- Cd2PbS2Se (P1): PBEsol0 theoretical band gap 2.14 eV
- LaCoPoO$_6$ (No. 149), +1.5% (0001) biaxial strain: HSE06 hybrid DFT theoretical band gap 2.70 eV
- Ta$_4$CoSi (No. 97): HSE03+SOC theoretical band gap 0.00 eV
- ordered In$_2$S$_{0.5}$Se$_{0.5}$ (No. 12), (001) plane strained biaxially by +2%, remaining dimensions unchanged: HSE06 hybrid DFT theoretical band gap 0.00 eV
- In2MnCdF6 (Fm-3m), cell parameters taken from In2MnZnF6: GGA-PBEsol theoretical band gap 0.26 eV
- Cs$_3$PS$_3$ (No. 160): TASK theoretical band gap 3.55 eV
- ilmenite-type ZnTiO$_3$ (No. 148), +1.5% strain applied along the [0001] axis: B3LYP theoretical band gap 5.00 eV [lab value: unstrained ZnTiO3 (R-3): band gap 3.1 eV]
- InGaTe2 (P3m1), +2.4% biaxial strain in the (0001) plane: r²SCAN+rVV10 (remark: doubtful: the gap is so narrow that the bands may be crossed or inverted) theoretical band gap 0.13 eV